AlB2-type lutetium diboride | r²SCAN | near-Fermi-level density of states (DOS, window half-width ≈ 0.2 eV): 0.261 states/eV per atom | average electron speed at the Fermi level: 7.269 10⁵ m/s | intraband plasma frequency ωp (isotropic average): 5.851 eV | in-plane Drude plasma frequency: 5.930 eV | free-carrier plasma energy in the c direction: 5.690 eV | ρ × λ (directional average): 10.89 10⁻¹⁶ Ω m²
GaAlPSb [Pmm2], -2.4% uniaxial strain along [010] | PBEsol on HSE06 bands + spin-orbit coupling (remark: doubtful) | average μh normal to the stress axis at 300 K: 392.6 cm²/(V s)